{"formula": "In2GaAlAs4", "sg": "R3m, No. 160", "xc": "r2SCAN meta-GGA", "mean atomic volume [Å³/atom]": 25.6}
{"formula": "HgCu3O2", "sg": "P2, No. 3", "xc": "PBEsol+D3", "theoretical electronic band gap [eV]": 0.00}
{"formula": "LuIr", "sg": "P6_3/mmc, No. 194", "xc": "optB88-vdW", "E_form [eV per atom]": -0.80, "expt.": "LuIr (Pm-3m): formation enthalpy -171 kJ/mol, or -0.886 eV/atom (298 K, high temperature calorimetry)"}
{"formula": "indium gallium zinc oxide (InGaZnO4)", "sg": "R3m, No. 160", "case": "under biaxial strain of -1% in the (10-10) plane", "xc": "PBEsol on HSE06 bands + spin-orbit coupling", "direction-averaged μe at 300 K [cm² V⁻¹ s⁻¹]": 322.3, "average electron mobility in the strained plane at 300 K [cm² V⁻¹ s⁻¹]": 310.8, "μe,⊥(300 K) along the strain-plane normal [cm² V⁻¹ s⁻¹]": 345.5, "expt.": "InGaZnO4 (amorphous): electron mobility 10 cm²/(V s) (298 K, film deposited at room temperature)"}
{"formula": "silver tetraiodocadmate (Ag2CdI4)", "sg": "P-42m, No. 111", "xc": "DFT-LDA", "E_form [eV per atom]": -0.62}
{"formula": "Pt2IBr3", "sg": "P1, No. 1", "case": "under biaxial strain of -3% in the (001) plane", "xc": "r2SCAN meta-GGA", "unit-cell parameter a [Å]": 6.159, "unit-cell edge length b [Å]": 6.538, "lattice constant c [Å]": 9.098, "mass density [g/cm3]": 7.022, "average nearest-neighbor distance ⟨dNN⟩ [Å]": 2.468, "d_min(I–first shell) [Å]": 2.565}
{"formula": "BeCu2BrCl3", "sg": "Cm, No. 8", "xc": "RS-DDH", "theoretical lowest direct bandgap [eV]": 4.896}
{"formula": "MgHf2Ir3", "sg": "P4/mmm, No. 123", "case": "at the lattice parameters of MgNb2Ir3", "xc": "DFT (PBEsol)", "phonon-limited basal-plane resistivity at 300 K [μΩ cm]": 11.67, "300 K lattice-scattering resistivity along c [μΩ cm]": 11.69, "electron-phonon coupling constant λ": 0.562, "average distance an electron travels between collisions at 300 K [nm]": 10.96}
{"formula": "Ga2Sb", "sg": "P63/mmc", "case": "-1.2% uniaxial strain along [0001]", "xc": "DFT (PBEsol)", "wavenumber of the lowest-lying optical phonon at the Brillouin zone centre (negative if imaginary) [cm-1]": 20.77}
{"formula": "NbRuPd", "sg": "P6_3/mmc, No. 194", "xc": "HSE06 hybrid DFT", "remark": "without LO-TO splitting", "highest phonon wavenumber at q = 0 (without LO–TO splitting) [cm-1]": 242}
{"formula": "K2Ca2SbAs", "sg": "P4mm, No. 99", "xc": "MACE-MPA-0+D3(BJ) (machine-learned potential)", "incompressibility [GPa]": 27}
{"formula": "Pb3CdS4", "sg": "C2/m, No. 12", "xc": "HSE06 hybrid DFT", "theoretical electronic band gap [eV]": 1.41}